DFT results

| crystal | space group | system | functional | result |
|---|---|---|---|---|
| TiPd4Ge3 | I4/mmm | - | r2SCAN meta-GGA | elastic stiffness constant C33 156.7 GPa; elastic stiffness constant C44 14.48 GPa; Poisson's ratio (Hill) 0.443; polycrystalline longitudinal elastic wave velocity v_l 4.248 km s⁻¹; shear sound speed (polycrystalline) 1.358 km s⁻¹; Θ_D (elastic) 185.2 K |
| MgAs2O6 | P-31m | - | GGA-PBEsol | elastic stiffness constant C33 184.0 GPa; elastic stiffness constant C44 57.91 GPa; Poisson's ratio (Hill) 0.258; polycrystalline longitudinal elastic wave velocity v_l 7.176 km s⁻¹; shear sound speed (polycrystalline) 4.099 km s⁻¹; Θ_D (elastic) 627.5 K |
| Ti2CoPt2Si4 | P-3m1 | - | HSE06 hybrid DFT | elastic stiffness constant C33 208.8 GPa; elastic stiffness constant C44 31.74 GPa; Poisson's ratio (Hill) 0.391; polycrystalline longitudinal elastic wave velocity v_l 5.402 km s⁻¹; shear sound speed (polycrystalline) 2.285 km s⁻¹; Θ_D (elastic) 309.1 K |
| Ru2VO6 | P42/mnm | cell parameters taken from Ta2VO6 | r2SCAN meta-GGA | elastic stiffness constant C33 207.5 GPa; elastic stiffness constant C44 96.02 GPa; Poisson's ratio (Hill) 0.211; polycrystalline longitudinal elastic wave velocity v_l 6.462 km s⁻¹; shear sound speed (polycrystalline) 3.909 km s⁻¹; Θ_D (elastic) 569.4 K |
| Lu3O4I | P4/mmm | - | GGA-PBEsol | elastic stiffness constant C33 83.78 GPa; elastic stiffness constant C44 3.87 GPa; Poisson's ratio (Hill) 0.334 |
| Cd3Al2O6 | R3m | - | GGA-PBEsol | elastic stiffness constant C33 305.6 GPa; elastic stiffness constant C44 12.29 GPa; Poisson's ratio (Hill) 0.425 |
| Li6AsBi | P-6m2 | - | GGA-PBEsol | elastic stiffness constant C33 80.72 GPa; elastic stiffness constant C44 17.60 GPa; Poisson's ratio (Hill) 0.178; polycrystalline longitudinal elastic wave velocity v_l 4.152 km s⁻¹; shear sound speed (polycrystalline) 2.598 km s⁻¹; Θ_D (elastic) 324.1 K |
| NaLiSn2Cl6 | R3 | - | r2SCAN meta-GGA | elastic stiffness constant C33 13.17 GPa; elastic stiffness constant C44 5.77 GPa; Poisson's ratio (Hill) 0.300; polycrystalline longitudinal elastic wave velocity v_l 2.473 km s⁻¹; shear sound speed (polycrystalline) 1.322 km s⁻¹; Θ_D (elastic) 145.4 K |